Calculations on ordered Sn0.75Ge0.25O2 (010) in Immm (film thickness 9.9 Å) with TASK yield an ionisation energy of 7.4 eV.
With DFT-PBEsol, we obtain for a sheet of ZrS3 in P2_1/m (N = 2 layers) an ionisation energy of 5.9 eV.
Calculations on ordered Mg0.2Hg0.8Se0.2Te0.8 (010) in Imm2 (film thickness 9.1 Å) with DFT-PBEsol (remark: doubtful: the cells may differ in a second way, such as a distortion that only some of them made, so their differences needn't come from the stated change) yield an ionisation energy of 5.1 eV.
Calculations on the (010) surface of CsNa2H2F in Immm (9.2 Å film) with r²SCAN+rVV10 yield an ionisation energy of 4.2 eV.
With DFT-PBEsol, we obtain for a (001) film of MgAs2 (about 8 Å thick, with Bi for the outermost As) an ionisation energy of 4.3 eV.
Calculations on the (11-20) surface of Cd3ZnSTe3 in R3m (4.4 Å film) with DFT (LDA) yield an ionisation energy of 5.8 eV.
Calculations on Cs2GeF2Cl4 (100) in I4/mmm (film thickness 7.0 Å) with DFT-r2SCAN yield an ionisation energy of 7.0 eV.
With DFT-HSE06, we obtain for ordered Cd0.8Zn0.2S (100) in Imm2 (film thickness 6.1 Å) an ionisation energy of 6.5 eV.